Relaxed structures from a DFT study of interstitial Zn near the interface of amorphous HfO2 on amorphous In3GaZn2O8

They can include metastable forms and reference structures, such as a clean host or a free molecule. Learned potentials proposed many of the starting structures, and made any amorphous part.

A periodic cell (Ga10Hf40In30O160Zn20), relaxed in r2SCAN:
260
Lattice="11 0 0 0 11 0 0 0 26.6804" pbc="T T T"
In 1.723 9.238 0.241
O 4.341 5.73 0.321
O 5.054 0.009 0.503
Ga 0.841 4.076 0.733
O 3.467 8.248 0.717
In 9.615 1.831 0.93
O 10.505 5.384 0.893
Zn 5.051 1.875 1.075
O 0.401 7.775 1.118
O 6.994 5.29 1.409
Zn 6.897 7.372 1.412
O 7.405 9.648 1.463
O 8.846 7.334 1.597
In 9.601 9.399 1.759
O 0.584 2.605 1.906
In 4.863 9.496 1.939
O 0.689 10.216 1.864
In 1.885 0.948 1.952
O 1.937 5.049 1.971
In 3.643 6.501 2.099
Zn 7.202 0.416 2.246
In 8.877 5.235 2.307
O 3.561 2.16 2.42
Ga 0.719 6.442 2.399
O 9.217 0.41 2.459
O 6.417 2.272 2.487
Zn 5.917 4.117 2.452
O 9.133 3.178 2.735
O 5.374 7.598 2.754
O 3.121 10.403 2.898
Zn 3.017 3.797 3.3
O 2.093 7.336 3.294
O 4.587 5.016 3.46
O 5.775 10.7 3.522
O 10.489 5.891 3.647
In 1.511 9.254 3.657
Zn 4.228 0.839 3.823
O 10.239 9.099 3.841
Zn 7.738 2.414 3.948
In 10.99 3.344 3.957
O 0.69 1.244 4.25
O 7.868 5.602 4.199
In 9.922 0.126 4.492
In 9.199 7.381 4.572
In 5.74 6.568 4.658
O 1.82 3.984 4.775
O 7.984 0.678 4.931
O 7.266 8.082 4.864
In 6.635 9.936 5.304
O 3.491 1.327 5.482
O 7 3.077 5.647
O 9.748 3.556 5.595
O 3.776 6.918 5.643
O 1.877 9.426 5.705
Ga 8.053 4.619 5.799
In 1.544 1.015 6.21
In 2.522 5.303 6.208
O 6.299 5.486 6.341
O 4.747 9.704 6.315
O 10.12 7.847 6.38
O 10.615 0.007 6.5
Ga 3.34 8.496 6.478
Ga 4.262 0.406 6.9
In 7.558 1.425 6.943
Zn 5.438 3.634 6.864
Zn 0.366 9.199 6.951
O 7.413 10.362 7.206
O 5.518 1.611 7.43
O 8.833 5.255 7.389
O 0.774 5.548 7.41
O 3.726 4.269 7.489
In 10.507 3.716 7.635
Ga 10.084 6.551 7.597
O 2.747 0.236 7.905
O 0.873 2.16 7.896
O 9.037 2.23 8.085
Zn 6.632 6.063 8.136
O 2.755 8.085 8.179
In 10.251 0.489 8.565
O 6.352 4.12 8.745
O 0.469 9.72 8.843
O 7.51 7.528 8.892
Zn 1.561 6.742 9.08
In 7.018 9.542 9.065
O 10.53 6.971 9.308
Zn 5.385 1.257 9.435
Zn 2.144 1.904 9.351
In 4.329 4.486 9.527
In 2.647 9.745 9.548
O 4.992 10.324 9.602
O 7.246 1.27 9.742
O 10.003 4.2 9.748
O 9.015 10.027 9.729
In 7.965 3.342 9.791
O 3.991 2.458 9.876
O 5.205 6.399 9.87
Ga 10.466 8.772 10.228
O 2.623 5.608 10.252
O 10.408 1.18 10.499
O 2.325 0.427 10.731
O 1.417 8.076 10.7
Ga 9.777 5.869 10.753
In 6.99 7.05 10.945
In 8.486 0.547 11.244
O 1.642 2.926 11.175
O 7.993 5.235 11.179
In 3.767 7.153 11.205
O 9.215 7.63 11.302
O 6.709 9.104 11.252
In 10.593 3.005 11.575
O 3.588 9.142 11.643
Ga 5.189 10.104 11.586
Zn 0.753 0.369 11.812
O 8.498 2.675 11.798
In 3.568 1.904 11.928
O 10.8 9.672 12.044
O 4.044 4.052 12.121
In 2.02 4.745 12.118
O 5.445 0.878 12.238
O 10.856 5.201 12.154
O 5.431 6.736 12.585
In 1.345 8.355 12.787
Zn 8.051 4.207 12.915
O 10.835 1.487 13.138
In 9.12 8.779 13.063
O 8.128 10.726 13.082
O 2.591 6.581 13.172
Ga 4.996 5.074 13.277
O 2.62 0.985 13.571
O 5.237 9.854 13.712
O 6.401 4.058 13.816
O 10.719 7.489 13.852
O 1.219 3.914 13.965
Zn 5.896 8.039 13.996
O 7.75 7.714 14.1
Hf 6.369 0.429 14.236
Zn 3.396 10.357 14.326
O 9.194 4.598 14.42
Hf 10.975 5.582 14.372
Zn 9.757 0.693 14.626
Hf 1.174 2.005 14.688
O 2.246 8.761 14.674
O 4.314 5.286 15.011
O 5.196 1.924 15.109
Hf 3.149 6.985 15.348
O 8.077 0.449 15.42
O 0.471 10.929 15.372
O 10.416 2.409 15.649
Zn 8.303 6.705 15.577
O 4.905 7.969 15.681
Hf 5.813 3.893 15.787
O 1.492 5.916 15.826
O 2.452 2.358 16.229
O 5.861 10.765 16.199
O 10.012 5.949 16.259
O 3.116 10.707 16.284
O 7.477 2.81 16.401
Hf 9.261 3.852 16.427
O 6.941 5.457 16.383
Hf 1.362 9.734 16.659
Hf 4.336 1.191 16.854
O 7.648 7.94 17.055
Hf 5.822 8.934 17.205
Hf 7.792 0.92 17.334
O 2.517 7.821 17.291
O 4.634 3.409 17.355
O 10.809 8.287 17.371
O 0.149 4.103 17.586
Hf 0.654 6.414 17.651
O 9.486 10.684 17.666
Hf 2.035 3.312 17.908
O 9.252 2.081 18.248
O 8.634 4.651 18.214
O 5.942 1.275 18.325
Hf 7.082 6.02 18.348
Hf 9.05 8.808 18.333
O 5.311 7.389 18.434
O 4.493 9.904 18.528
O 7.233 10.026 18.532
O 1.295 10.666 18.468
O 3.363 1.869 18.678
O 2.193 5.184 18.715
O 0.902 2.135 19.125
Hf 10.493 0.563 19.226
O 5.983 4.813 19.345
Hf 3.596 8.146 19.347
Hf 5.237 2.997 19.439
Hf 10.059 3.678 19.427
O 10.684 5.869 19.5
O 8.351 7.189 19.492
O 1.482 7.717 19.736
O 10.014 9.481 20
Hf 5.911 10.704 20.04
Hf 2.506 0.662 20.086
O 6.829 2.436 20.503
Hf 1.53 5.777 20.633
O 4.522 1.039 20.73
O 9.829 1.939 20.706
O 8.724 4.497 20.734
O 3.624 6.588 20.653
O 2.725 9.696 20.729
O 5.102 9.046 20.919
O 0.643 0.177 21.004
O 0.494 3.99 21.035
O 4.276 3.69 21.129
Hf 9.299 6.345 21.135
Hf 0.706 9.068 21.186
O 7.346 10.673 21.389
O 2.301 1.919 21.71
O 0.103 6.976 21.882
Hf 7.493 3.479 21.988
Hf 0.321 2.14 22.072
O 8.032 7.608 22.09
Hf 4.399 5.49 22.201
O 6.412 5.198 22.375
O 2.263 5.631 22.53
Hf 4.15 2.147 22.64
Hf 3.91 9.127 22.579
Hf 8.207 9.523 22.658
O 1.963 8.558 22.819
O 10.222 9.395 22.792
O 4.189 0.025 23.108
O 8.856 5.362 23.086
O 6.188 2.357 23.251
O 8.897 2.604 23.276
O 4.801 7.359 23.275
O 4.036 4.051 23.613
O 0.606 0.664 23.717
O 0.438 3.245 23.807
Hf 7.258 6.582 23.797
Hf 1.35 6.86 23.814
O 8.613 10.912 24.249
O 7.267 8.644 24.26
O 3.213 1.835 24.547
Hf 9.728 4.195 24.533
Hf 7.521 1.699 24.671
Hf 10.507 10.244 24.68
O 6.13 0.179 24.91
O 10.928 5.902 24.896
O 3.74 9.192 24.858
O 5.757 5.78 24.992
O 2.798 6.294 25.049
Hf 4.123 0.115 25.247
O 0.578 8.494 25.232
Hf 1.175 1.887 25.258
O 8.057 3.496 25.499
O 8.397 6.269 25.495
Hf 3.864 4.303 25.584
Hf 4.483 7.369 25.579
Hf 7.274 9.882 26.062
O 10.834 0.567 26.189
O 10.609 3.12 26.192
O 9.284 9.141 26.21
O 5.297 3.13 26.332
O 2.177 3.494 26.281
Zn 6.758 4.67 26.29
Hf 10.031 7.103 26.344
O 2.377 0.306 26.491
O 7.919 0.95 26.633
O 6.033 8.282 26.556

A periodic cell (Ga20Hf80In60O320Zn41, charge +2), relaxed in HSE06:
521
Lattice="11 11 0 -11 11 0 0 0 26.6804" pbc="T T T"
O 4.346 5.799 0.347
In 1.715 9.239 0.256
O 4.339 16.795 0.318
In 1.699 20.26 0.274
O -5.976 11.05 0.531
O 5.021 11.07 0.541
O -7.55 8.298 0.709
O 3.479 8.297 0.745
Ga 0.813 15.09 0.731
Ga 0.842 4.087 0.753
O -0.495 5.391 0.923
In -1.37 12.822 0.943
O -0.533 16.447 0.875
In -1.336 1.848 0.958
O 0.423 7.771 1.116
Zn -5.945 12.902 1.101
Zn 4.987 12.93 1.102
O 0.302 18.825 1.152
O -3.975 5.342 1.415
Zn -4.099 7.422 1.422
O 7.444 9.679 1.447
O -3.962 16.369 1.409
Zn 6.906 7.459 1.523
O -3.579 9.671 1.461
O -2.14 7.36 1.584
In -1.402 9.401 1.788
In -1.376 20.439 1.779
O 0.594 2.608 1.915
In -6.156 9.533 1.944
In 4.809 9.547 1.941
O 0.679 10.206 1.884
In 1.859 11.944 1.933
In -9.086 11.975 1.91
O 0.585 13.616 1.915
O 1.917 16.092 1.923
O 0.699 21.255 1.883
O 1.948 5.072 1.974
In 3.664 6.551 2.128
Zn 7.194 11.506 2.072
In 3.649 17.555 2.087
O -2.233 18.452 2.168
In -2.12 5.271 2.344
Zn -3.798 11.431 2.261
In -2.115 16.228 2.33
Ga 0.729 6.454 2.405
O -7.442 13.181 2.435
O 3.507 13.174 2.43
Zn -5.075 15.163 2.392
Zn 5.903 15.171 2.389
Ga 0.71 17.464 2.394
O -1.777 11.414 2.478
O 9.212 11.445 2.475
O -4.565 13.315 2.5
O 6.409 13.33 2.486
O -1.849 3.218 2.793
O -5.636 7.644 2.758
O -1.847 14.194 2.757
O 5.377 7.689 2.867
O -7.895 10.433 2.911
O 3.08 10.427 2.935
Zn 2.996 14.855 3.24
O 2.088 18.381 3.237
Zn 3.016 3.836 3.289
O 2.104 7.36 3.289
O 4.611 5.057 3.443
O 5.743 10.786 3.446
O 4.58 16.058 3.424
O -5.24 10.722 3.531
O -0.508 5.937 3.66
In 1.499 9.254 3.685
O -0.468 16.848 3.66
In 1.524 20.284 3.677
Zn -6.793 11.864 3.836
Zn 4.158 11.886 3.836
O -0.764 9.089 3.883
O -0.708 20.188 3.91
In -0.024 3.428 4.012
Zn -3.259 13.433 3.964
Zn 7.7 13.437 3.954
In 0.004 14.348 3.983
O -3.135 16.647 4.235
O 0.636 1.356 4.323
O -3.12 5.62 4.253
O 0.651 12.254 4.3
In -1.819 18.425 4.34
In -1.092 11.116 4.515
In 9.923 11.199 4.492
In -5.249 6.568 4.653
In 5.725 6.561 4.706
In -1.792 7.376 4.658
O 1.842 15.009 4.748
O 1.842 4.003 4.783
O -3.75 8.086 4.871
O -3.028 11.671 4.933
O 7.961 11.672 4.957
O 7.315 8.144 5.181
In 6.519 10.036 5.185
In -4.404 9.927 5.301
O -7.551 12.34 5.49
O 3.46 12.325 5.526
O -1.233 14.576 5.613
O -1.218 3.684 5.674
O 3.807 6.919 5.686
O -9.165 9.27 5.719
O 1.825 9.347 5.743
O -3.954 14.104 5.68
O 7.038 14.077 5.698
O 3.798 17.898 5.666
Ga -2.918 15.66 5.825
Ga -2.94 4.639 5.867
In 2.58 5.276 6.242
In 1.514 11.964 6.236
In -9.495 12.224 6.246
In 2.597 16.253 6.192
O -6.296 9.718 6.303
O 4.719 9.731 6.277
O -4.732 5.492 6.359
O -4.65 16.533 6.379
O -1.085 18.899 6.422
O -1.122 7.865 6.544
Ga -7.664 8.469 6.498
Ga 3.328 8.489 6.516
O -0.402 10.966 6.521
O 10.594 11.077 6.52
Ga -6.789 11.411 6.898
Ga 4.241 11.409 6.931
In -3.439 12.398 6.922
Zn -5.496 14.606 6.88
Zn 5.472 14.584 6.906
Zn 0.334 20.28 6.924
Zn 8.082 8.373 7.045
Zn 0.287 9.105 6.968
In 7.624 12.397 6.95
O -3.607 10.338 7.198
O 7.421 10.255 7.188
O 5.582 12.529 7.43
O -5.474 12.57 7.404
O -2.105 16.288 7.39
O 0.853 16.531 7.364
O 3.828 4.26 7.487
O -2.246 5.285 7.484
O 0.999 5.52 7.499
O 3.774 15.277 7.526
Ga -0.745 17.478 7.512
In -0.513 14.669 7.638
In -0.452 3.99 7.684
O 0.823 2.273 7.939
Ga -1.885 7.022 7.948
O 2.728 11.23 7.918
O -8.316 11.293 7.886
O 0.856 13.141 7.894
O -1.968 2.286 8.103
O -1.979 13.185 8.085
Zn -4.653 6.036 8.181
O 2.806 8.104 8.236
Zn -4.518 17.061 8.211
O 2.812 19.113 8.233
In -0.758 11.453 8.58
In 10.317 11.596 8.586
O -3.493 7.543 8.739
O 7.36 7.735 8.693
O 6.302 15.037 8.822
O -4.637 15.088 8.778
O 0.457 20.754 8.818
O 0.456 9.704 8.854
Zn 1.468 6.711 9.003
In -4.011 9.648 9.086
Zn 1.582 17.818 9.124
In 6.954 9.81 9.245
O -0.473 17.97 9.248
O -0.625 6.989 9.292
Zn -5.616 12.3 9.417
Zn 2.107 12.878 9.366
Zn -8.886 12.954 9.383
In 4.312 4.473 9.527
In -8.369 9.799 9.528
Zn 5.395 12.336 9.471
In 2.599 9.746 9.553
O -6.038 10.374 9.573
In 4.296 15.458 9.587
O -1.991 9.999 9.739
O 9.037 10.053 9.73
O 4.93 10.404 9.657
O 7.261 12.113 9.74
O -0.996 15.179 9.724
In -2.992 3.351 9.753
O -0.978 4.214 9.794
O -3.753 12.216 9.758
In -3.02 14.311 9.777
O -5.734 6.393 9.857
O 5.274 6.379 9.853
O -7.019 13.47 9.89
O 3.949 13.45 9.887
Ga -0.523 19.805 10.219
O 2.663 5.645 10.255
Ga -0.515 8.756 10.271
O 2.662 16.669 10.269
O -0.557 1.202 10.531
O -0.602 12.174 10.505
O 1.299 8.005 10.699
O -8.689 11.448 10.735
O 2.289 11.419 10.75
Ga -1.213 16.871 10.701
O 1.315 19.116 10.706
Ga -1.213 5.881 10.784
In 7.004 7.073 10.948
In -3.986 7.048 10.996
O -4.386 9.061 11.143
O -2.998 16.27 11.126
O 1.644 2.957 11.191
O -3.004 5.244 11.161
In 3.797 7.145 11.165
O 1.634 13.957 11.167
In 3.82 18.162 11.219
O -1.821 18.65 11.234
O -1.852 7.639 11.343
O 6.605 9.071 11.251
In -2.495 11.556 11.264
In 8.57 11.578 11.291
In -0.393 3.029 11.6
O -7.437 9.134 11.557
O 3.519 9.105 11.591
Ga -5.854 10.122 11.558
Ga 5.101 10.116 11.629
In -0.404 14.007 11.573
O -2.511 2.692 11.742
O -2.499 13.696 11.769
Zn -10.225 11.38 11.877
Zn 0.73 11.365 11.853
In -7.439 12.923 11.934
In 3.529 12.912 11.932
O 4.037 4.054 12.131
In 2.032 4.773 12.114
O -0.202 9.662 12.08
O 4.038 15.073 12.087
In 2.012 15.77 12.111
O -0.149 16.205 12.112
O -0.229 20.697 12.078
O -0.135 5.211 12.166
O -5.589 11.875 12.228
O 5.387 11.891 12.247
O -5.555 6.726 12.576
O 5.422 6.733 12.554
In 1.344 8.314 12.778
In 1.31 19.339 12.781
Zn -2.962 4.197 12.91
Zn -2.964 15.226 12.889
O -2.942 10.677 13.036
O 8.06 10.693 13.045
In -1.895 19.771 13.039
In -1.862 8.781 13.105
O 2.607 17.599 13.129
O -0.198 1.516 13.16
O 2.605 6.581 13.171
O -0.186 12.508 13.152
Ga 4.977 5.087 13.283
Ga 4.978 16.069 13.28
O -8.41 11.986 13.546
O 2.6 12.002 13.568
O -5.794 9.848 13.673
O 5.186 9.858 13.687
O -4.606 15.081 13.802
O 6.386 15.06 13.807
O -0.313 18.469 13.809
O -0.283 7.477 13.852
O 1.214 14.928 13.935
O 1.226 3.922 13.953
Zn -5.112 8.048 14.005
Zn 5.877 8.046 13.978
O -3.256 7.742 14.117
O -3.263 18.722 14.073
Hf -4.64 11.412 14.222
Hf 6.353 11.425 14.229
Zn -7.627 10.365 14.331
O -1.804 4.583 14.414
Hf -0.026 5.571 14.377
Zn 3.357 10.371 14.354
O -1.814 15.59 14.404
Hf -0.049 16.57 14.353
O 2.231 19.762 14.64
Hf 1.183 2.023 14.694
O 2.23 8.762 14.663
Zn -1.218 11.734 14.702
Zn 9.784 11.716 14.708
Hf 1.179 13.026 14.693
O 4.325 5.301 15.019
O 4.311 16.297 15.003
O -5.793 12.922 15.099
O 5.205 12.927 15.112
Hf 3.131 18.003 15.344
Hf 3.138 6.997 15.355
O -10.508 10.946 15.389
O 0.493 10.96 15.395
O -2.926 11.452 15.395
O 8.067 11.47 15.4
Zn -2.706 6.717 15.59
Zn -2.717 17.726 15.57
O -0.556 2.434 15.673
O -6.109 7.976 15.681
O 4.902 7.976 15.673
O -0.567 13.448 15.658
O 1.489 5.909 15.823
Hf -5.177 14.895 15.776
Hf 5.819 14.9 15.789
O 1.472 16.921 15.788
O -0.989 5.946 16.249
O -5.138 10.763 16.185
O 5.858 10.764 16.187
O -8.536 13.374 16.229
O 2.458 13.38 16.229
O -0.998 16.952 16.237
O -7.881 10.716 16.285
O 3.115 10.719 16.302
Hf -1.742 3.863 16.439
O -4.054 5.456 16.392
O -3.517 13.806 16.395
O 7.48 13.817 16.404
Hf -1.753 14.872 16.437
O -4.033 16.442 16.389
Hf -9.628 9.739 16.681
Hf 1.366 9.737 16.68
Hf -6.658 12.208 16.849
Hf 4.341 12.209 16.857
O -3.354 7.94 17.076
O 7.644 7.941 17.064
Hf -5.181 8.937 17.206
Hf 5.814 8.935 17.205
O 2.477 18.826 17.245
O 2.49 7.829 17.271
Hf -3.209 11.923 17.323
Hf 7.787 11.928 17.328
O -6.335 14.395 17.346
O -0.2 8.29 17.384
O 4.657 14.396 17.352
O -0.205 19.292 17.377
O 0.144 4.12 17.599
Hf 0.651 6.417 17.645
O 0.142 15.121 17.592
Hf 0.642 17.415 17.62
O -1.522 10.691 17.672
O 9.473 10.696 17.673
Hf 2.023 3.322 17.908
Hf 2.023 14.318 17.91
O -1.749 2.091 18.248
O -2.357 4.668 18.218
O -1.748 13.087 18.246
O -2.357 15.664 18.227
O -5.053 12.274 18.326
O 5.946 12.273 18.329
Hf -1.956 19.818 18.342
Hf -3.914 6.027 18.359
O -5.685 7.397 18.436
O 5.314 7.393 18.435
Hf -1.953 8.816 18.351
Hf -3.916 17.026 18.353
O -6.498 9.905 18.526
O 4.5 9.899 18.536
O -3.772 10.033 18.526
O 7.224 10.028 18.524
O -9.71 10.681 18.476
O 1.294 10.674 18.48
O 2.188 5.188 18.715
O -7.634 12.894 18.678
O 3.367 12.889 18.683
O 2.186 16.195 18.691
O 0.903 2.146 19.129
O 0.902 13.141 19.124
Hf -0.51 0.58 19.23
Hf -0.507 11.573 19.229
O -5.008 15.809 19.338
O 5.987 15.811 19.338
Hf -0.941 3.691 19.435
Hf -7.363 8.16 19.4
Hf 3.626 8.151 19.396
Hf -5.758 13.999 19.444
Hf 5.249 13.997 19.449
Hf -0.939 14.685 19.433
O -0.303 5.888 19.511
O -2.645 7.196 19.506
O -0.302 16.894 19.5
O -2.647 18.197 19.501
O 1.516 7.731 19.76
O 1.527 18.741 19.754
O -0.974 9.497 20.005
Hf -5.097 10.711 20.03
Hf 5.903 10.699 20.036
O -0.975 20.497 19.998
Hf -8.497 11.69 20.09
Hf 2.509 11.674 20.088
O -4.169 13.439 20.51
O 6.831 13.438 20.521
Hf 1.541 5.791 20.639
Hf 1.545 16.791 20.609
O 3.643 17.561 20.645
O -1.165 1.957 20.707
O -2.277 4.508 20.736
O 3.636 6.568 20.664
O -8.273 9.733 20.746
O -6.48 12.048 20.726
O 4.524 12.035 20.731
O -1.158 12.951 20.704
O 2.728 9.718 20.753
O -2.26 15.509 20.754
O -5.923 9.037 20.905
O 5.082 9.034 20.918
O 0.494 4.005 21.037
O -10.357 11.201 21.002
O 0.65 11.196 21.004
O 0.506 15.001 21.024
Hf -1.685 6.349 21.139
Hf -1.685 17.357 21.133
Hf 0.717 9.082 21.197
O -6.687 14.696 21.16
O 4.309 14.685 21.151
Hf 0.717 20.091 21.178
O -3.678 10.642 21.392
O 7.334 10.645 21.39
O -8.691 12.937 21.719
O 2.318 12.926 21.716
O 0.12 6.99 21.89
O 0.125 17.993 21.874
Hf -3.519 14.492 21.988
Hf 7.502 14.484 21.999
Hf 0.328 2.162 22.071
O -2.942 7.612 22.106
Hf 0.34 13.149 22.061
O -2.945 18.618 22.107
Hf 4.402 5.498 22.233
Hf 4.415 16.491 22.212
O -4.572 5.208 22.393
O -4.579 16.22 22.395
O 2.269 5.64 22.543
O 2.279 16.627 22.51
Hf 3.913 9.145 22.602
Hf -7.086 9.159 22.591
Hf -2.783 9.527 22.665
Hf 8.215 9.529 22.667
Hf -6.842 13.16 22.656
Hf 4.165 13.151 22.653
O 1.974 8.57 22.834
O -0.769 9.412 22.803
O 1.972 19.583 22.818
O -0.771 20.411 22.8
O -2.125 5.362 23.082
O 4.221 11.039 23.132
O -6.781 11.051 23.121
O -2.133 16.384 23.105
O -2.104 2.611 23.296
O -6.217 7.38 23.266
O 4.803 7.378 23.285
O -4.801 13.367 23.264
O 6.205 13.36 23.276
O -2.106 13.622 23.274
O 4.05 15.057 23.631
O 0.607 0.678 23.721
O 4.051 4.061 23.651
O 0.612 11.678 23.723
O 0.429 3.253 23.816
Hf -3.713 6.584 23.799
Hf 1.363 6.871 23.823
O 0.435 14.241 23.809
Hf -3.723 17.593 23.802
Hf 1.394 17.87 23.767
O -3.712 8.645 24.268
O 7.27 8.649 24.267
O -2.382 10.917 24.256
O 8.622 10.9 24.283
Hf -1.27 15.185 24.517
Hf -1.274 4.219 24.555
O -7.787 12.836 24.563
O 3.217 12.835 24.566
Hf -0.48 10.257 24.686
Hf -3.465 12.708 24.673
Hf 7.539 12.71 24.688
Hf -0.473 21.261 24.679
O -7.25 9.216 24.841
O -0.033 16.908 24.843
O -0.049 5.915 24.916
O 3.76 9.211 24.871
O -4.859 11.201 24.946
O -5.231 5.825 24.995
O 5.781 5.824 25.014
O 6.149 11.192 24.964
O 2.818 17.31 25.035
O 2.827 6.32 25.059
O 0.594 8.515 25.243
O 0.602 19.495 25.239
Hf 1.176 1.913 25.254
Hf -6.87 11.128 25.261
Hf 4.136 11.13 25.269
Hf 1.183 12.903 25.257
O -2.952 3.508 25.503
O -2.568 6.246 25.486
O -2.953 14.524 25.476
O -2.558 17.334 25.521
Hf 3.85 4.362 25.613
Hf -6.503 7.407 25.571
Hf 4.511 7.403 25.597
Hf 3.843 15.359 25.592
Hf -3.694 9.895 26.063
Hf 7.316 9.868 26.056
O -0.158 0.578 26.187
O -0.39 3.133 26.206
O -1.692 9.154 26.22
O -0.158 11.595 26.191
O -0.404 14.147 26.208
Hf -0.868 18.102 26.243
O -1.689 20.105 26.242
O 2.173 3.518 26.285
Zn -4.233 4.706 26.294
O 2.158 14.526 26.272
Zn -4.226 15.704 26.301
Hf -0.959 7.113 26.364
O -5.722 14.23 26.426
O 5.263 14.222 26.408
O -8.63 11.304 26.494
O 2.37 11.298 26.505
O -4.971 8.33 26.559
O 6.055 8.303 26.602
O -3.057 11.975 26.634
O 7.949 11.972 26.668
